Calculated properties

Within DFT-HSE06, Hf substituting for Zr (4-fold site) in Zr3TiO8 in I-42m (1 in 12) is found to have a theoretical largest eigenvalue gap in the neighborhood of the Fermi level of 5.061 eV and a theoretical gap between the highest occupied and lowest unoccupied levels of 5.061 eV.
A substitutional N impurity at the O site in In₂MnO₄ in I4₁/amd, tetragonal (1 in 16) was studied in DFT-HSE06, where its theoretical largest eigenvalue gap in the neighborhood of the Fermi level equals 1.409 eV, its theoretical gap between the highest occupied and lowest unoccupied levels equals 1.409 eV, its total spin moment m_s of the cell equals 1 Bohr magnetons and its largest local spin magnetic moment μ_spin equals 4.136 Bohr magnetons.
Neutral antisite In on the Sc sublattice in ordered Sc₀.₅In₀.₂₅Al₀.₂₅N in Pmmm, orthorhombic (32-atom cell) was studied in r²SCANh, where its theoretical largest eigenvalue gap in the neighborhood of the Fermi level equals 2.373 eV and its theoretical gap between the highest occupied and lowest unoccupied levels equals 2.373 eV.
A neutral vacant Al site in NbAlMg₂O₆ in R3, rhombohedral (40-atom cell) was studied in DFT-r2SCAN, where its theoretical largest eigenvalue gap in the neighborhood of the Fermi level equals 3.665 eV and its theoretical gap between the highest occupied and lowest unoccupied levels equals 0.331 eV.